At the r²SCAN level, tetragonal TiO₂ (titanium dioxide) (No. 136) (rutile-type, [001] shear of (010) planes, otherwise stress-free) (remark: past the first instability in r2SCAN) shows a separation of the titanium–oxygen neighbours most extended by the load when sheared to 24.5% strain of 2.056 Å, a separation of the titanium–oxygen neighbours most extended by the load when sheared to 28% strain of 2.081 Å, a separation of the titanium–oxygen neighbours most extended by the load when sheared to 31.5% strain of 2.115 Å, a separation of the titanium–oxygen neighbours most extended by the load when sheared to 33.4% strain of 2.138 Å, a separation of the titanium–oxygen neighbours most extended by the load when sheared to 35% strain of 2.159 Å and a separation of the titanium–oxygen neighbours most extended by the load when sheared to 36.8% strain of 2.188 Å.